| Formula | Symmetry | Theory | Rigidity modulus [GPa] | Modulus of elasticity [GPa] | Poisson's coefficient ν | ρ [g/cm³] | Inverse volume compressibility [GPa] | Universal anisotropic index | expt. |
|---|---|---|---|---|---|---|---|---|---|
| cubic CsClO4 | - | r²SCAN | 7.1 | 18.2 | 0.28 | 3.14 | 13.6 | 1.0 | CsClO4 (Pnma): bulk modulus = 15 GPa; CsClO4 (orthorhombic, Pnma): density = 3.327 g/cm³ (277 K) |
| Hf2ZrS6 | C2/m | r2SCAN+rVV10 | 20.5 | 51.8 | 0.27 | 5.12 | 27.1 | 13 | - |
| WFe2Pt | I-4m2 | r²SCAN | 85.5 | 229 | 0.34 | 15.1 | 236 | 2.5 | - |
| Ga4NbO8 | C2/m | r²SCAN | 73.6 | 192 | 0.31 | 5.56 | 156 | 0.70 | - |
| C10H8Cl2N2S2Sn | C2/c | r2SCAN+rVV10 | 5.4 | 13.9 | 0.29 | 2.11 | 10.4 | 2.6 | - |
| La4MgTe7 | Cm | r2SCAN+rVV10 | 20.3 | 53.0 | 0.30 | 5.90 | 45.1 | 0.41 | - |
| TaSiAs | P4/nmm | r²SCAN | 109 | 269 | 0.23 | 9.77 | 169 | 0.16 | - |
| ZnWN2 | P63/mmc | r²SCAN | 126 | 330 | 0.31 | 11.7 | 287 | 1.6 | - |
| NbNi4B2 | Cmmm | r²SCAN | 128 | 329 | 0.29 | 8.41 | 260 | 0.71 | - |
| ScAsO3 | C2/c | r²SCAN | 46.4 | 117 | 0.26 | 4.08 | 78.3 | 0.54 | - |
| Ca5Mg2Zn | Pbam | r²SCAN | 13.8 | 34.8 | 0.26 | 2.01 | 24.2 | 1.0 | - |
| V8W3Al | R3m | r²SCAN | 73.8 | 199 | 0.35 | 9.75 | 217 | 0.12 | - |
| YAg5 | F-43m | r²SCAN | 29.2 | 79.4 | 0.36 | 8.94 | 93.8 | 0.06 | - |
| CoNiSn4 | P4/mmm | r²SCAN | 47.2 | 122 | 0.30 | 8.37 | 101 | 0.12 | - |
| Nb2Co2AlBi | I-42d | r²SCAN | 84.6 | 216 | 0.27 | 8.75 | 159 | 0.15 | - |
| BaAl2GeSi | P3m1 | r²SCAN | 38.8 | 95.4 | 0.23 | 3.95 | 58.7 | 0.57 | - |